First-principles data

1T-SSeSn, sheet, 2 layers
functional: PBE+D3(BJ)
remark: doubtful
EA: 5.5 eV

InN3ScY, (010) film, about 7 Å thick (on the ordered crystal's own axes), with Bi for the outermost Y
functional: vdW-DF-C09
EA: 3.1 eV

MoS2 (molybdenum(IV) sulfide), sheet
functional: PBEsol
EA: 4.2 eV

rutile MgF2 (space group P42/mnm), (110) surface, 16.4 Å film
functional: LDA
EA: 3.4 eV